Computed values

r2SCAN meta-GGA run on rhombohedral Li3VO4·6H2O (space group No. 146) finished: distance to the next valence band = 0.00 eV
r2SCAN meta-GGA run on rhombohedral SrGa2O(BO3)2 (space group No. 155) finished: mean electron mass = 0.56 electron masses
r2SCAN meta-GGA run on orthorhombic Fe5Co3 (space group No. 47) finished: absorption of a small sphere in water (400 to 700 nm) = 13 μm²/μm³, absorption of a small sphere in water (700 to 1350 nm) = 5.7 μm²/μm³
r2SCAN meta-GGA run on tetragonal La3Pd12Sn (space group No. 123) finished: reflectance (450 nm) = 50 %, reflectance (550 nm) = 49 %, reflectance (633 nm) = 49 %, reflectance (650 nm) = 49 %
r2SCAN meta-GGA run on ZrNiPtZn (space group F-43m) finished: mean Bader charge (Zr) = 1.74 e, mean Bader charge (Ni) = -0.44 e, mean Bader charge (Pt) = -1.55 e, mean Bader charge (Zn) = 0.26 e
r2SCAN meta-GGA run on tetragonal Pd7ZnP2Te2 (space group No. 139) finished: plasma frequency = 4.44 eV, rms Fermi velocity = 5.67 ×10⁵ m/s, resistivity times mean free path = 15.7 ×10⁻¹⁶ Ω m², lowest plasma frequency = 2.75 eV, highest plasma frequency = 5.08 eV, resistivity times mean free path along best axis = 12.6 ×10⁻¹⁶ Ω m²
r2SCAN meta-GGA run on CaMg(AsO4)F (space group C2/c) finished: mean Bader basin volume (Ca) = 12.0 Å³, mean Bader basin volume (Mg) = 4.5 Å³, mean Bader basin volume (As) = 7.5 Å³, mean Bader basin volume (O) = 15.0 Å³, mean Bader basin volume (F) = 12.9 Å³
r2SCAN meta-GGA run on Rh2Cu5 (space group C2/c) finished: states at the Fermi level = 0.84 per eV per atom
r2SCAN meta-GGA run on hexagonal Zr2VIr3 (space group No. 194) finished: states at the Fermi level = 0.96 per eV per atom
r2SCAN meta-GGA run on trigonal LaIn(PO4)2 (space group No. 147) finished: bulk modulus = 52 GPa
r2SCAN meta-GGA run on tetragonal FeNi8 (space group No. 139) finished: elastic constant (C11) = 393 GPa, elastic constant (C12) = 88.5 GPa, elastic constant (C13) = 176 GPa, elastic constant (C33) = 307 GPa, elastic constant (C44) = 151 GPa, elastic constant (C66) = 65.9 GPa
r2SCAN meta-GGA run on tetragonal Sr2Pt4AlSi3 (space group No. 115) finished: interband ε2 (0.5 eV) = 89, interband ε2 (0.75 eV) = 57, interband ε2 (1 eV) = 39, interband ε2 (1.25 eV) = 24, interband ε2 (1.5 eV) = 18, interband ε2 (2 eV) = 11
r2SCAN+U+rVV10 run on orthorhombic MnIn2Cl4 (space group No. 55) finished: field gradient Vzz (Mn) = 1.58 ×10²¹ V/m², field gradient's asymmetry (Mn) = 0.97, quadrupole coupling size (Mn) = 12.6 MHz, highest NQR line (Mn) = 3.35 MHz, field gradient Vzz (In) = -2.84 ×10²¹ V/m², field gradient's asymmetry (In) = 0.89
r2SCAN meta-GGA run on La5AgAu4 (space group P4/mmm) finished: absorption of a small sphere in water (400 to 700 nm) = 33 μm²/μm³, absorption of a small sphere in water (700 to 1350 nm) = 7.2 μm²/μm³
r2SCAN meta-GGA run on rhombohedral Mg3Rh2Ga2 (space group No. 166) finished: electrons per atom (filled shells, Rh 4d) = 8.7, band centre from the Fermi level (filled shells, Rh 4d) = -2.60 eV, electrons per atom (filled shells, Ga 4s) = 1.4, band centre from the Fermi level (filled shells, Ga 4s) = -7.00 eV, electrons per atom (filled shells, Ga 4p) = 2.7, band centre from the Fermi level (filled shells, Ga 4p) = -3.21 eV
r2SCAN+rVV10 run on triclinic Ag2InAsSe4 (space group No. 1) finished: electrons per atom (filled shells, Ag 4d) = 9.8, band centre from the valence band top (filled shells, Ag 4d) = -3.78 eV, electrons per atom (filled shells, In 5s) = 1.1, band centre from the valence band top (filled shells, In 5s) = -6.33 eV, electrons per atom (filled shells, In 5p) = 1.6, electrons per atom (filled shells, As 4s) = 1.9